Simulation summary

Ru at the Σ3(111)[1-10] symmetric tilt CTB of fcc Ir, sitting substitutionally on Ir positions, solute excess counted as 5.21 solute atoms per nm² | r²SCAN (remark: the solute's site lies off the boundary plane) | shortest Ru-Ir distance: 2.70 Å | Bader charge of the Ru solute: 0.35 e | expansion normal to the boundary, relative to the clean one: -0.03 Å